Computed values

Fe5Si (P-62m), +0.5% biaxial strain in the (0001) plane / OFR2 / net magnetization: 0.81 Bohr magnetons per atom
Mo2Re2S3Te5 (P3m1) / PBEsol / net magnetization: 0.00 Bohr magnetons per atom
CrCoFe6 (I4/mmm) / LDA (remark: doubtful) / net magnetization: 1.60 Bohr magnetons per atom
orthorhombic MnFe$_2$PtCo$_2$ (Cmmm, no. 65) / PBEsol (remark: doubtful: the cells may differ in a second way, such as a distortion that only some of them made, so their differences needn't come from the stated change) / net magnetization: 2.17 Bohr magnetons per atom
CsVCl3 (P63/mmc) / N12 (remark: doubtful: the run may have ended in a false, metastable or unconverged electronic or spin state) / net magnetization: 0.45 Bohr magnetons per atom
orthorhombic Sr$_3$Ni$_2$O$_5$ (Immm, no. 71) / SCAN+rVV10 / net magnetization: 0.00 Bohr magnetons per atom
rhombohedral Ca$_2$CoRh$_3$ (R-3m, no. 166) / r²SCAN / net magnetization: 0.43 Bohr magnetons per atom
rhombohedral RuZrVN$_2$ (R3m, no. 160), in the RuZrNbN$_2$ lattice / LDA / net magnetization: 0.22 Bohr magnetons per atom
tetragonal MnPtCu$_2$ (P4/mmm, no. 123), P = 7.5 GPa / HISS / net magnetization: 1.19 Bohr magnetons per atom
orthorhombic LaCe$_2$In$_2$ (Imm2, no. 44) / r²SCAN / net magnetization: 0.38 Bohr magnetons per atom
tetragonal MnCo$_2$Mg$_3$ (P4/mmm, no. 123) / WC / net magnetization: 1.01 Bohr magnetons per atom
Ba2MnS3 (Pnma), on the lattice of Ba2ZnS3 / vdW-DF2 / net magnetization: 0.83 Bohr magnetons per atom